When tetragonal InCu2Sc2 (space group P4/mbm) is calculated with r2SCAN+SOC (remark: doubtful: the k-mesh, or the interpolation on it, may be too coarse), the density of states N(E) averaged over approximately EF ± 0.4 eV is 0.650 states/eV per atom.
When Si_Al (next to 8 Al and 4 Rh) in hexagonal Al5Rh2 (space group P6_3/mmc) (1 out of 20) is calculated with r²SCAN, the density of states N(E) averaged over approximately EF ± 0.4 eV is 0.210 states/eV per atom.
When neutral Ta_Cu in tetragonal Cu2TaTiGe4 (space group P4mm) (simulation box of 32 atoms) is calculated with mBEEF, the density of states N(E) averaged over approximately EF ± 0.4 eV is 0.317 states/eV per atom.
When tetragonal Al7AgCa2 (space group P4mm) is calculated with LDA, the density of states N(E) averaged over approximately EF ± 0.4 eV is 0.269 states/eV per atom.
We ran HISS on Hg_In (10-fold site) in hexagonal In9Rh2Ba (space group P6/mmm) (1 out of 18) and found that its density of states N(E) averaged over approximately EF ± 0.4 eV is 0.187 states/eV per atom.
We ran r2SCAN+SOC on rhombohedral Sn5Si2Ge7 (space group R3m) and found that its density of states N(E) averaged over approximately EF ± 0.4 eV is 0.074 states/eV per atom.
We ran r2SCAN+SOC on neutral Ti_Nb (8-fold site) in orthorhombic PdNb3Ti4 (space group Pmmm) (simulation box of 32 atoms) and found that its density of states N(E) averaged over approximately EF ± 0.4 eV is 1.334 states/eV per atom.
We ran r2SCAN+rVV10 on NbW3Se5Te3 (space group P1) and found that its density of states N(E) averaged over approximately EF ± 0.4 eV is 0.403 states/eV per atom.
When Sb_Sn (next to 1 Ge and 3 Sn) in hexagonal Sn2GeSi (space group P6_3mc) (1 out of 16) is calculated with GGA-PBEsol, the density of states N(E) averaged over approximately EF ± 0.4 eV is 0.282 states/eV per atom.
We ran r2SCAN+SOC on Zn_Al (12-fold site) in tetragonal Al5RhZr (space group P4/mmm) (10% Zn-doped) and found that its density of states N(E) averaged over approximately EF ± 0.4 eV is 0.247 states/eV per atom.
We ran LDA on orthorhombic SnZr4 (space group Imma) and found that its density of states N(E) averaged over approximately EF ± 0.4 eV is 1.180 states/eV per atom.
We ran r2SCAN+SOC on Bi_Hf (site 2 of 2) in hexagonal Hf3BaN4 (space group P6_3/mmc) (1 out of 18) and found that its density of states N(E) averaged over approximately EF ± 0.4 eV is 0.251 states/eV per atom.
When tetragonal ZnRh6Ir (space group P4/mmm) is calculated with LDA, the density of states N(E) averaged over approximately EF ± 0.4 eV is 1.090 states/eV per atom.
When cubic WV3 (space group Fm-3m) is calculated with HISS, the density of states N(E) averaged over approximately EF ± 0.4 eV is 1.117 states/eV per atom.
When neutral C_i in monoclinic In6AuPd5 (space group P2/m) (simulation box of 24 atoms) is calculated with r²SCAN, the density of states N(E) averaged over approximately EF ± 0.4 eV is 0.270 states/eV per atom.
When trigonal PtSn4Se10 (space group P-3m1) is calculated with rVV10, the density of states N(E) averaged over approximately EF ± 0.4 eV is 0.198 states/eV per atom.
We ran vdW-DF2 on Lu_Sc in monoclinic Cu2ScO4 (space group C2/c) (1 out of 4) (remark: doubtful: the cells may differ in a second way, such as a distortion that only some of them made, so their differences needn't come from the stated change) and found that its density of states N(E) averaged over approximately EF ± 0.4 eV is 0.345 states/eV per atom, its spin polarization P close to the Fermi level is 28.15 % and its maximum spin magnetic moment on a single atom is 0.408 μB.
When Ga substituting for B in YRh3B2 (space group P6/mmm) (1 in 12) is calculated with GGA-PBEsol, the density of states N(E) averaged over approximately EF ± 0.4 eV is 0.377 states/eV per atom.
When a neutral Si vacancy (next to 4 Ge) in Si4CGe3 (space group P-4m2) (64-atom cell) is calculated with HSE, the density of states N(E) averaged over approximately EF ± 0.4 eV is 0.037 states/eV per atom.
We ran r2SCAN+rVV10 on a neutral H interstitial in MgRuNiGa (space group Pmmm) (32-atom cell) and found that its density of states N(E) averaged over approximately EF ± 0.4 eV is 0.435 states/eV per atom.
We ran LDA on neutral v_Pt in hexagonal Pd3Pt3Ti2 (space group P6_3/mmc) (simulation box of 48 atoms) and found that its density of states N(E) averaged over approximately EF ± 0.4 eV is 0.416 states/eV per atom.
We ran HSEsol on tetragonal Al3Ir4Fe (space group P4/mmm) and found that its density of states N(E) averaged over approximately EF ± 0.4 eV is 0.298 states/eV per atom, its spin polarization P close to the Fermi level is -17.25 % and its maximum spin magnetic moment on a single atom is 3.716 μB.
When trigonal AlCuPtY3Mg3 (space group P3) is calculated with HISS, the density of states N(E) averaged over approximately EF ± 0.4 eV is 0.561 states/eV per atom.
We ran GGA-PBEsol on Ni substituting for V in Ti2VCN2 (space group I4/mmm) (1 in 5) and found that its density of states N(E) averaged over approximately EF ± 0.4 eV is 0.415 states/eV per atom.